Computed values

When Al(N(CH$_{3}$)$_{2}$)Cl$_{2}$ adsorbate on NiAl(110) with mixed Al/Ni termination is calculated with rev-vdW-DF2, the nearest surface Ni distance from adsorbate Al is 2.34 angstrom, the shortest bond from adsorbate Al to surface Al is 2.89 angstrom, the nearest surface Al distance from adsorbate N is 2.05 angstrom, the nearest surface Al distance from adsorbate Cl is 2.54 angstrom, the r(Al–N) within the adsorbate is 1.96 angstrom and the longest intra-adsorbate C-N bond length is 1.49 angstrom.